PdHfTi2S6 (space group Cm) by r²SCAN → modulus of rigidity (G) 30 GPa, Young's modulus of elasticity 76 GPa
KMg6AlGe3O13(OH)F (space group P-1) by r²SCAN → modulus of rigidity (G) 39 GPa, Young's modulus of elasticity 98 GPa
Li8GeO6 (space group P63cm) by r²SCAN → modulus of rigidity (G) 57 GPa, Young's modulus of elasticity 138 GPa
Mo3Sb2O12 (space group Pbcn) by r²SCAN → modulus of rigidity (G) 9 GPa, Young's modulus of elasticity 23 GPa
Zr2NbN3 (space group P-3m1) by PBEsol → modulus of rigidity (G) 164 GPa, Young's modulus of elasticity 413 GPa
CaAl2Se4 (space group P-3m1) by r2SCAN+rVV10 → modulus of rigidity (G) 19 GPa, Young's modulus of elasticity 48 GPa
LaTaNi2Si2 (space group P-6m2) by r²SCAN → modulus of rigidity (G) 82 GPa, Young's modulus of elasticity 207 GPa
ordered WTe1.75Se0.25 (space group P63mc) by r2SCAN+rVV10 → modulus of rigidity (G) 32 GPa, Young's modulus of elasticity 77 GPa
Ni2Pd4Pt3 (space group I4mm) by r²SCAN → modulus of rigidity (G) 81 GPa, Young's modulus of elasticity 217 GPa
TlLa8Ga3N12 (space group P-1) by r2SCAN+rVV10 → modulus of rigidity (G) 62 GPa, Young's modulus of elasticity 159 GPa
Sc10RuRhPd6CuHg (space group P4mm) by r²SCAN → modulus of rigidity (G) 44 GPa, Young's modulus of elasticity 118 GPa
NaAgMgSnO4 (space group P21/c) by r2SCAN+rVV10 → modulus of rigidity (G) 45 GPa, Young's modulus of elasticity 120 GPa
HfMnB4 (space group Cmmm) by r²SCAN → modulus of rigidity (G) 208 GPa, Young's modulus of elasticity 484 GPa
K2BaO2 (space group P-3m1) by LDA → modulus of rigidity (G) 22 GPa, Young's modulus of elasticity 56 GPa
Al24ZrGe4TcO48 (space group P2) by r²SCAN → modulus of rigidity (G) 103 GPa, Young's modulus of elasticity 262 GPa
Sr3Se2Br2 (space group R-3m) by r2SCAN+rVV10 → modulus of rigidity (G) 14 GPa, Young's modulus of elasticity 34 GPa
Al4SiAs2Te (space group I-4) by r²SCAN → modulus of rigidity (G) 39 GPa, Young's modulus of elasticity 98 GPa
beta-Mo2N by r²SCAN → modulus of rigidity (G) 92 GPa, Young's modulus of elasticity 252 GPa [experiment: Mo2N (fcc, Fm-3m): Young's modulus 401 GPa (film, nanoindentation)]
NaSrAg (space group Cmcm) by r²SCAN → modulus of rigidity (G) 9 GPa, Young's modulus of elasticity 23 GPa
CsAgTe (space group Pmma) by r²SCAN → modulus of rigidity (G) 6 GPa, Young's modulus of elasticity 16 GPa
PrClF2 (space group P21/m) by r2SCAN+rVV10 → modulus of rigidity (G) 26 GPa, Young's modulus of elasticity 67 GPa
Ni3GaSi5 (space group Imm2) by PBEsol → modulus of rigidity (G) 69 GPa, Young's modulus of elasticity 181 GPa
Ta16S31 (space group R3m) by r²SCAN → modulus of rigidity (G) 22 GPa, Young's modulus of elasticity 56 GPa
SbAs2I9 (space group P3) by r2SCAN+rVV10 → modulus of rigidity (G) 7 GPa, Young's modulus of elasticity 16 GPa
K2TaNiAs2 (space group P-4m2) by r2SCAN+rVV10 → modulus of rigidity (G) 9 GPa, Young's modulus of elasticity 22 GPa
LiMg4SbTe3 (space group R3m) by r2SCAN+rVV10 → modulus of rigidity (G) 16 GPa, Young's modulus of elasticity 42 GPa
Y2MgRe3 (space group P63/mmc) by r²SCAN → modulus of rigidity (G) 53 GPa, Young's modulus of elasticity 143 GPa
MgAl2SnP4 (space group I-4) by r²SCAN → modulus of rigidity (G) 40 GPa, Young's modulus of elasticity 101 GPa
CdBe3Se4 (space group Pna21) by r2SCAN+rVV10 → modulus of rigidity (G) 39 GPa, Young's modulus of elasticity 100 GPa
Li5Rh3In8 (space group Pm-3m) by r²SCAN → modulus of rigidity (G) 37 GPa, Young's modulus of elasticity 96 GPa
UTaN3 (space group Pnma) by r²SCAN → modulus of rigidity (G) 128 GPa, Young's modulus of elasticity 326 GPa
HfTi14Sn4TcO40 (space group P-1) by r²SCAN → modulus of rigidity (G) 101 GPa, Young's modulus of elasticity 259 GPa